DFT results

[LDA] 3R-MoTe2 [R3m], sheet, 1 layer: IP = 5.10 eV [experiment: MoTe2 (P63/mmc): ionisation energy 4.9 eV ((0001) face, photoemission)]
[PBEsol] PtInAl [F-43m], neutral aluminum antisite on the platinum site (AlPt), supercell of 24 atoms: electronic density of states near the Fermi level (within about 0.4 eV) = 0.369 states/eV per atom
[PBE] Co4Pd [Immm], (010) facet, d_slab = 5.3 Å: electronic density of states near the Fermi level (within about 0.2 eV) = 1.444 states/eV per atom, degree of spin polarisation around EF = -77.12 %, largest local spin magnetic moment μ_spin = 1.906 μ_B
[MACE-MPA-0 (machine-learned potential)] LuInScAlO6 [R3]: bulk modulus = 168 GPa
[r2SCAN] YIn3N4 [Pm-3m], neutral nitrogen vacancy defect (VN) (next to 4 In and 2 Y), 32-atom supercell, referenced to the pure elements: defect formation enthalpy ΔHf = 1.86 eV
[AM05] NaCrSe2 [R-3m], neutral sodium vacancy defect (VNa), supercell of 28 atoms: calculated largest energy gap near the Fermi level = 0.676 eV, calculated HOMO-LUMO gap = 0.000 eV
[PBE] Ru [Fm-3m], (001) surface, 16.9 Å film: work function = 4.87 eV [experiment: Ru (P63/mmc): work function 5.52 eV ((001) face, macroscopic work function)]
[PBEsol] stolzite (PWO), (001) facet, d_slab = 14.9 Å: γ_surf = 0.30 J/m^2
[PET-OMat-S (machine-learned potential)] InAl3N4 [P3m1], neutral indium vacancy defect (VIn), 32-atom supercell, referenced to the pure elements: defect formation enthalpy ΔHf = 4.97 eV
[PBEsol] PbSiC2 [P-4m2]: cell length a = 3.362 Å, c = 4.858 Å, D_calc = 7.843 g/cm^3, avg. NN distance rNN = 2.009 Å, average bond length from C to its 4 closest atoms = 2.085 Å
[PBE] PbBrCl, sheet: EA = 4.26 eV
[RPBE] GeSi3 [P3m1], P substituting for Si (next to 1 Ge and 3 Si), 1 in 27: calculated largest energy gap near the Fermi level = 0.284 eV, calculated HOMO-LUMO gap = 0.000 eV
[PBEsol] Cd2Zn3S3Se2 [R3m], (11-20) facet, d_slab = 8.0 Å: avg. NN distance rNN = 2.342 Å, film thickness (nucleus to nucleus) = 6.617 Å, smallest interatomic separation = 2.241 Å
[RPBE] BaSrTi2O6 [P4mm], neutral Ti vacancy (5-fold site), 30-atom cell (remark: doubtful: the moment doesn't fit the electron count, so bands are partly filled on this k-mesh): total spin magnetic moment of the cell = 3.875 μ_B, largest local spin magnetic moment μ_spin = 0.570 μ_B
[PBEsol] Ti2PtNiGe2 [R3m]: electron effective mass m* = 2.35 m0
[revPBE+D3(BJ)] In3GaSe4 [Cm], freestanding sheet, 2L (remark: doubtful): EA = 4.60 eV